Within HSE06, CaSr3S4 [P4/mmm] is found to have a lowest q = 0 optical phonon frequency ν_opt (minus sign if imaginary) of 65.08 cm^-1. SrZn3Al4 [P4/mmm] was studied in r2SCAN, where its intrinsic resistivity at 300 K equals 10 micro-ohm cm. Within PBEsol, CsNa4CuO2Se [P4/mmm] is found to have an electron effective mass of 0.59 m₀. Within PBEsol, MgInF6 [Fm-3m] is found to have a Hill-averaged Poisson ratio of 0.354.